DFT results

indium monophosphide, Pt-for-In substitution, charge +1, spin 1, about Cs symmetry, nucleus: Pt with 4 P at 2.32 to 2.36 Å, part of the defect and with the most spin by DD-PBE0 on HSE06 geometries (remark: transition-metal guests' couplings missed their lab check; the ground state is unsure; much of the isotropic part may be the PAW potential's error; the orbital term is left out, and may be large) => isotropic hyperfine interaction a_iso with platinum-195 -419 MHz
hydroxylated α-Al2O3(0001), with 15.3 bridging OH per nm², reaction O-Zr(NEtMe)3* + H2O → O-Zr(NEtMe)2(OH)* + HNEtMe (co-reactant's ligand exchange; following O-H* + Zr(NEtMe)4 → O-Zr(NEtMe)3* + HNEtMe; the grafted Zr is bonded to one O and two OH of the surface), 1.37 nm² cell by r2SCAN+rVV10 => highest occupied level of the slab relative to the vacuum level before the reaction -4.56 eV, vacuum-aligned lowest empty level of the slab before the surface reaction -0.84 eV, highest occupied level of the slab relative to the vacuum level after the reaction and removal of any gaseous product -4.72 eV, lowest unoccupied energy level of the product slab with respect to vacuum, without any gaseous by-product -1.06 eV
O_i near the o-Hf0.5Zr0.5O2(100)/a-SiO2 interface, 0.4 Å into the orthorhombic Hf0.5Zr0.5O2 from interface 1, bonded to 1 Hf + 2 O at charge +2, bonded to 1 Hf + 1 Si + 1 Zr at charge -2 by HSE06 (remark: one site in one model; the defect moves or rebonds away from this site; this method missed its lab check) => CTL (0/-2) relative to the o-Hf0.5Zr0.5O2 VBM 2.06 eV, (0/-2) transition level below the conduction band minimum of orthorhombic Hf0.5Zr0.5O2 3.51 eV, defect level (0/-2) above EV of a-SiO2 2.63 eV, energy from the 0/-2 transition level up to the amorphous SiO2 CBM 4.84 eV
the reaction SiI3* → SiI2* + I* on Si/Ti-terminated C54-TiSi2(131) (axes a < b < c) by rev-vdW-DF2 (remark: this method missed its lab check) => activation barrier relative to the adsorbed reactant 0.03 eV
titanium trialuminide (I4/mmm, #139), freestanding nanowire (growth direction [100], diameter 1.58 nm), Al3Ti-type (D022), 48 atoms per axial period, composition Al36Ti12 by r²SCAN (remark: magnetic here, unlike the bulk, perhaps spuriously; functionals differ widely on its moments) => max. site magnetic moment 0.97 μB, lowest signed atom-resolved magnetic moment (positive along the largest moment) -0.18 μB, net magnetic moment per 48-atom cell (sum of atomic moments) 3.36 μB
V_O defect in amorphous In2O3, 180-atom supercell, sample 4, EF at the CBM, referenced to ½O2 by HSE06 (relaxed in HSE06) (remark: a learned potential made the glass; not checked against measurements) => formation energy at the most stable site in charge state +2 0.90 eV
amorphous In-Zn oxide (In:Zn = 1:1), Zn atom (bonded to 4 O; 3.77 Å from the defect) at an O vacancy (charge 0; the missing O was bonded to 3 In; nearest metals In at 2.0 Å, In at 2.3 Å, In at 2.6 Å, Zn at 3.2 Å and Zn at 3.3 Å) by r²SCAN (remark: such values missed their lab check; a learned potential made the glass; it may ionize in a larger cell) => ⁶⁷Zn quadrupole coupling constant (C_Q) 20.6 MHz, EFG tensor asymmetry 0.61
periodically repeated stack of (001)-oriented TiO2 and HfO2 layers on a common anatase lattice, 5/1 cation-plane period, stress-free, C2, a ≤ b in the ideal anatase frame by PBEsol (remark: the same calculation in r2SCAN+rVV10 missed its lab check; functionals disagree on whether it's polar; the cell is polar, so this may be a frozen ferroelectric's response; its symmetry isn't settled) => frequency of the soft mode polarized along a 81 cm-1, soft-mode frequency along the b axis 81 cm-1, soft-mode frequency ωs in the c direction 81 cm-1, Δε_soft/ε_ion along a 0.13, soft-mode fraction of the ionic dielectric tensor component ε_ion,bb 0.13, Δε_soft/ε_ion along c 0.10
h-boron nitride, vacancy–Si complex (Vac_N–Si_B), experimental lattice constants, q = +2 by r²SCAN (remark: such values missed their lab check, which had only other elements) => initial-state B 1s BE shift vs. the perfect crystal (avg. of 2 atoms, 1.9 Å from defect center) 3.40 eV, initial-state B 1s BE shift vs. the perfect crystal (avg. of 2 atoms, 2.7 Å from defect center) 1.78 eV, initial-state ΔBE(B 1s) vs. defect-free crystal (single atom at r = 2.8 Å from defect center) 2.30 eV, initial-state B 1s BE shift vs. the perfect crystal (avg. of 2 atoms, 3.3 Å from defect center) 1.67 eV, initial-state ΔBE(B 1s) vs. defect-free crystal (single atom at r = 3.4 Å from defect center) 2.26 eV
the gas-phase abstraction CoCl2 + SiCl3 → CoCl + SiCl4 by ωB97M-V//ωB97X-D3(BJ) => Eckart tunnelling correction κ for the highest-energy TS at 100 °C 1, Eckart tunnelling correction κ for the highest-energy TS at 200 °C 1, Eckart tunnelling correction κ for the highest-energy TS at 300 °C 1, Eckart tunnelling correction κ for the highest-energy TS at 400 °C 1
Zr(C2H4)F3 adsorbed on Al-terminated D023-ZrAl3(110) by RPBE//rev-vdW-DF2 (remark: the same calculation in rev-vdW-DF2 missed its lab check) => E_form using solid Zr and CH4, HF and H2 gases as references -3.81 eV
second intermediate in the aqueous cleavage of the Si-Si bond of Si(NH2)3-SiH3 (a cluster model of silicon-rich nitride) by F⁻, 3 further explicit waters, etchant at 1 mol/L, associative path; at this point: with the bond broken and a new group on the center by B3LYP-D4/C-PCM => silicon–silicon separation along the bond to the leaving group 4.282 Å, silicon–fluorine distance in the new bond 1.635 Å, ∠(new ligand–central atom–leaving group) 90 degrees